MnPdNiGa in I-4m2 by PET-OMat-S (machine-learned potential) (remark: without LO-TO splitting) -> highest-frequency Γ mode without LO–TO splitting 234 cm^-1